r2SCAN gives Ag migration by the vacancy mechanism in V2AlC [P63/mmc] (on Al's site, paired with a vacancy of Al) a magnetic moment of Ag at the transition state of 0 μB, a relaxation volume ΔV_rel at the transition state of 4.8 Å3, a d_min(Ag-Al) at the TS of 2.68 Å and a d_min(Ag-V) at the TS of 2.78 Å.